Calculated properties

VNbAs2Cl2 (space group P2/m)
functional: r²SCAN
magnetic moment: 0.00 μB/atom

FeGa₂Te₄ (space group P4̄2m), at 1.5 GPa
functional: PBE
magnetic moment: 0.00 μB/atom

O₃PV (space group P4mm), at 5 GPa
functional: SCAN
magnetic moment: 0.25 μB/atom

B₄CoFe₃ (space group Imm2), +0.5% uniaxial strain along [100]
functional: revPBE
magnetic moment: 0.56 μB/atom